Simulation summary

formula & space group & system & functional & remark & result & experiment \\
\hline
zinc-blende Si$_{0.5}$Ge$_{0.5}$ & - & - & DFT (LDA) & - & isotropic shear modulus μ (Hill approximation) 57.66 GPa; Young's modulus (Voigt–Reuss–Hill average) 139.8 GPa; alloy formation energy referenced to the Fd$\bar{3}$m phases of silicon and germanium 15.69 meV atom⁻¹; ν$_{VRH}$ 0.212; polycrystalline P-wave velocity 6.323 km/s; S-wave velocity of the polycrystalline material 3.821 km/s & - \\
hexagonal LaCl$_3$ & - & - & DFT-r2SCAN & - & lattice constant a 7.546 angstrom; c-axis length 4.380 angstrom & a = 7.48, c = 4.38 Å (Y(OH)3 type) \\
Sn$_3$Pt$_2$ & P6$_3$/mmc & (0001) slab, thickness t = 13.0 Å & DFT (LDA) & doubtful: it includes the strain energy of another functional's geometry & surface energy 0.97 J/m² & - \\
anatase-type ZrO$_2$ & I4$_1$/amd & (100) slab, thickness t = 10.1 Å & HSE06@PBE & - & EA 2.06 eV & ZrO2 (phase not stated): electron affinity 2.5 eV \\
NiFe$_3$B$_4$ & Pm & - & DFT-PBEsol & - & density 7.258 g/cm³; average nearest-neighbor distance 1.948 angstrom; lattice constant a 3.952 angstrom; b 2.948 angstrom; c-axis length 5.293 angstrom; conventional unit-cell parameter β 90.68 ° & - \\
Cu$_2$O & Pn$\bar{3}$m & P replacing O, 1/8 substitution & r2SCAN+D3(BJ) & doubtful & computed max. energy gap near E$_F$ 0.814 eV & undoped Cu2O (cuprite, Pn-3m): band gap 2.1 eV \\
NbTa$_2$TiC$_4$ & R3m & neutral vacancy on the Ti sublattice, cell size N$_{atoms}$ = 32 & DFT-r2SCAN & - & N(E) within ~0.4 eV of E$_F$ 0.283 states/eV per atom & - \\
Al$_3$GaP$_3$As & Pmm2 & neutral vacancy on the Ga sublattice, cell size N$_{atoms}$ = 32 & PBEsol+D3(BJ) & - & computed max. energy gap near E$_F$ 1.100 eV; computed energy gap between occupied and unoccupied states 0.000 eV & - \\
ordered In$_{0.6}$Al$_{0.4}$N & R3m & Ti replacing In (site 2 of 3), 1/12 substitution & DFT-PBE & doubtful & substitution energy -2.75 eV & - \\
In$_2$ZnSe$_4$ & Aem2 & - & PW91 & doubtful & hole effective mass (harmonic mean over directions) 0.263 m₀ & - \\
Fe3CoNi2 & C2/m & - & DFT-PBE & - & formation energy -0.03 eV per atom & - \\
NbCrS$_2$Se$_2$ & P2/m & sheet, 2 ML & rev-vdW-DF2 & - & WF 5.49 eV & - \\